First-principles data

Formula  Space group  System  Method  Remark  Formation energy [eV]
Ag5CuSn2  Fmm2  neutral missing Ag atom (V_Ag) (site 2 of 5), 32-atom supercell, referenced to the pure elements  AM05  doubtful: it includes the strain energy of another functional's geometry  0.69
MnSn2SbO8  Cmmm  neutral missing O atom (V_O) (next to 1 Mn, 1 Sb and 1 Sn), 24-atom supercell, referenced to the pure elements  DFT-HSE06  doubtful: it includes the strain energy of another functional's geometry  3.35
SnWMoS6  -  neutral Sn antisite on the S site (Sn_S) (next to 2 Mo and 1 W) in a sheet, 27-atom supercell, referenced to the pure elements  vdW-DF2  doubtful: it includes the strain energy of another functional's geometry  1.76
HfGe4SiN8  R3m  neutral Ge vacancy (4-fold site), 28-atom cell, from the pure elements  DFT-PBEsol  -  8.26
GaGeSe  R-3m  neutral Ge self-interstitial (Ge_i), 24-atom supercell, referenced to the pure elements  rVV10  doubtful  2.10
ScGa2AlN4  Cmmm  neutral Sc vacancy, 32-atom cell, from the pure elements  DFT-PBEsol  -  8.48
Sr2Au4AgSn3  P-4m2  neutral missing Sr atom (V_Sr), 30-atom supercell, referenced to the pure elements  SevenNet-0 (machine-learned potential)  -  2.55
BaBi4O6Cl2  I4/mmm  neutral missing O atom (V_O) (next to 4 Bi), 26-atom supercell, referenced to the pure elements  r²SCAN+D3(BJ)  -  4.04